Simulation summary

V3Mn5Si16 (P21/m) by DFT-r2SCAN → ρ_calc 5.17 g/cc, energy relative to competing phases 36 meV/atom, atomization energy per atom 4.65 eV/atom, electronic density of states at the Fermi level N(EF) 0.14 per eV per atom